Crystal; Space group; Theory; Remark; Formation energy [eV/atom]
V2Te3; R-3; hybrid DFT (HSE06); "not the ground state; doubtful: the cell isn't fully relaxed"; -0.76
IrIn2BiO8; Cmmm; DFT (r2SCAN); not the ground state; -1.28